Simulation summary

Q: What does HSE06 (relaxed in HSE06) give for self-trapped holes (a peroxide at charge +2) in amorphous InGaZnO4 (on atoms within a few Å of an O site at the top of the valence band, originally bonded to Zn at 1.89 Å, Zn at 1.98 Å, Zn at 2.00 Å, Zn at 2.00 Å) (remark: a learned potential made the glass; not checked against measurements, and a related check on crystals missed; one site in one model)?
A: The trap depth Ec − Et (2+/0) is 1.57 eV, the trap depth Ec − Et (2+/+) is 1.23 eV, the trap depth Ec − Et (+/0) is 1.91 eV, the trap level Et − Ev (2+/0) is 0.87 eV, the trap level Et − Ev (2+/+) is 1.21 eV and the trap level Et − Ev (+/0) is 0.54 eV.

Q: What does PBEsol give for the band of the bend of OH bonded to Si (mixed with the Si-O stretch of OH bonded to Si; the lower in wavenumber of 2 such; one mode per cell) at the reacting site after the step Hf-O-H* + SiCl4 → Hf-O-SiCl3* + HCl (earlier: HfCl4 binds at O-H and loses Cl as HCl, then H2O replaces the grafted group's Cl with OH, releasing HCl (three times)) on α-cristobalite SiO2(101) surface with 4.9 single silanol groups per nm² (1.6 nm² cell) (remark: such values missed their lab check in r2SCAN+rVV10; the product may have lower forms)?
A: The harmonic wavenumber is 930 cm^-1.